Compound & Space group & System & Method & Remark & Result \\
\hline
Re3SnS4Te4 & No. 160 & neutral V_{S} defect (next to 2 Re), 24-atom supercell & GGA-PBEsol & - & density of states N(E) averaged over approximately E_F ± 0.4 eV 0.430 states/eV per atom \\
Ba2AgCu & No. 2 & neutral C_{i} defect, 32-atom supercell & vdW-DF2 & - & density of states N(E) averaged over approximately E_F ± 0.4 eV 0.735 states/eV per atom \\
D019 Ti3Sn & - & vanadium substituting for Sn, 1/6 substitution & r²SCAN & - & density of states N(E) averaged over approximately E_F ± 0.4 eV 1.082 states/eV per atom \\
Hf3Ta2S5Se5 & No. 156 & neutral Cu_{i} defect, 45-atom supercell & HISS & - & density of states N(E) averaged over approximately E_F ± 0.4 eV 0.300 states/eV per atom \\
Ti2Rh & No. 139 & Nb_{Ti} defect, doped with 10% niobium & LDA & - & density of states N(E) averaged over approximately E_F ± 0.4 eV 0.671 states/eV per atom \\
TiPt8 & No. 139 & Ge_{Pt} defect (next to 11 Pt and 1 Ti), doped with 2.5% germanium & r²SCAN & - & density of states N(E) averaged over approximately E_F ± 0.4 eV 0.764 states/eV per atom \\
Zr4AlN2 & No. 63 & Cl_{N} defect, 1/8 substitution & HSE & - & density of states N(E) averaged over approximately E_F ± 0.4 eV 0.357 states/eV per atom \\
Ca3Pt4Si2 & C2/m & - & r²SCAN & - & density of states N(E) averaged over approximately E_F ± 0.4 eV 0.454 states/eV per atom \\
W2FeB2 & No. 127 & - & optB88-vdW & - & density of states N(E) averaged over approximately E_F ± 0.4 eV 0.529 states/eV per atom; spin polarization around the Fermi energy -30.43 %; highest spin magnetic moment among all atomic sites 1.530 μ_B \\
L12 VCo3 & - & - & HSEsol & - & density of states N(E) averaged over approximately E_F ± 0.4 eV 0.342 states/eV per atom \\
Pd5Cu4 & I4/mmm & neutral Pd vacancy (next to 6 Cu and 6 Pd), 27-atom cell & r2SCAN+D3(BJ)-ATM & - & density of states N(E) averaged over approximately E_F ± 0.4 eV 0.830 states/eV per atom \\
Ni3Ti-type TiPd3 & - & Sn_{Ti} defect (site 2 of 2), 1/12 substitution & r2SCAN+SOC & - & density of states N(E) averaged over approximately E_F ± 0.4 eV 0.385 states/eV per atom \\
ordered HfTaSe3.5Te0.5 & No. 6 & neutral V_{Se} defect (site 3 of 7), 24-atom supercell & rVV10 & - & density of states N(E) averaged over approximately E_F ± 0.4 eV 0.357 states/eV per atom \\
CrB-type nickel monoboride & - & Ge_{Ni} defect, 1/12 substitution & r²SCAN & - & density of states N(E) averaged over approximately E_F ± 0.4 eV 0.400 states/eV per atom \\
HfCuGaAl & Pmmm & Zn substituting for Ga, 1 in 8 & HSE & - & density of states N(E) averaged over approximately E_F ± 0.4 eV 0.286 states/eV per atom \\
V6MnIn & No. 200 & Cu_{Mn} defect, 1/4 substitution & GGA-PBEsol & - & density of states N(E) averaged over approximately E_F ± 0.4 eV 1.056 states/eV per atom \\
MoPd4 & No. 87 & neutral V_{Mo} defect, 30-atom supercell & r²SCAN & - & density of states N(E) averaged over approximately E_F ± 0.4 eV 0.861 states/eV per atom \\
Sr2Rh5Sb4 & Fmmm & Bi substituting for Sb, 1 in 12 & LDA & - & density of states N(E) averaged over approximately E_F ± 0.4 eV 0.573 states/eV per atom \\
Y2Zn4GaAl3 & P-4m2 & neutral Y interstitial, 30-atom cell & r²SCAN & - & density of states N(E) averaged over approximately E_F ± 0.4 eV 0.294 states/eV per atom \\
CaAg5F8 & No. 82 & Cl_{F} defect (2-fold site), 1/16 substitution & GGA-PBEsol & - & density of states N(E) averaged over approximately E_F ± 0.4 eV 0.365 states/eV per atom \\
MgIrPtZn & No. 216 & - & r²SCAN & - & density of states N(E) averaged over approximately E_F ± 0.4 eV 0.275 states/eV per atom \\
CuAl7 & No. 8 & Pb_{Al} defect (next to 8 Al and 4 Cu), 1/42 substitution & r²SCAN & - & density of states N(E) averaged over approximately E_F ± 0.4 eV 0.338 states/eV per atom \\
CrSnO2 & No. 194 & neutral Sn_{Cr} defect, 32-atom supercell & GGA-PBEsol & - & density of states N(E) averaged over approximately E_F ± 0.4 eV 0.154 states/eV per atom; spin polarization around the Fermi energy 14.55 %; total spin moment m_s of the cell 20.62 μ_B; highest spin magnetic moment among all atomic sites 2.550 μ_B \\
Ta4WTe10 & Cm & - & optB86b-vdW & - & density of states N(E) averaged over approximately E_F ± 0.4 eV 0.618 states/eV per atom \\
Au12Ge & No. 204 & - & HSE & doubtful & density of states N(E) averaged over approximately E_F ± 0.4 eV 0.306 states/eV per atom \\
Hf2TiVO8 & No. 47 & Ta_{Hf} defect (site 1 of 2), 1/6 substitution & rev-vdW-DF2 & - & density of states N(E) averaged over approximately E_F ± 0.4 eV 0.342 states/eV per atom; spin polarization around the Fermi energy 73.94 %; total spin moment m_s of the cell 4.003 μ_B; highest spin magnetic moment among all atomic sites 1.320 μ_B \\
Pt4Zn3Al & No. 12 & In_{Zn} defect (next to 4 Al and 8 Pt), 1/12 substitution & HSE & doubtful & density of states N(E) averaged over approximately E_F ± 0.4 eV 0.139 states/eV per atom \\
Mo3ReS6Te2 & No. 25 & Cl_{S} defect (site 2 of 3), doped with 8.33% chlorine & r2SCAN+D3(BJ) & - & density of states N(E) averaged over approximately E_F ± 0.4 eV 0.221 states/eV per atom \\
BaIrPtGa2 & No. 129 & neutral Ga_{Ir} defect, 30-atom supercell & HSE & - & density of states N(E) averaged over approximately E_F ± 0.4 eV 0.395 states/eV per atom \\
NiAg8In5 & No. 6 & neutral Ni_{Ag} defect (site 7 of 8), 28-atom supercell & GGA-PBEsol & - & density of states N(E) averaged over approximately E_F ± 0.4 eV 0.380 states/eV per atom \\
CaPdCd & Pnma & neutral Ca vacancy, 24-atom cell & GGA-PBEsol & - & density of states N(E) averaged over approximately E_F ± 0.4 eV 0.400 states/eV per atom \\
Cr2GaSe4 & No. 227 & neutral Se_{Ga} defect, 28-atom supercell & HSE & - & density of states N(E) averaged over approximately E_F ± 0.4 eV 0.225 states/eV per atom; spin polarization around the Fermi energy 46.94 %; total spin moment m_s of the cell 25.58 μ_B; highest spin magnetic moment among all atomic sites 3.254 μ_B \\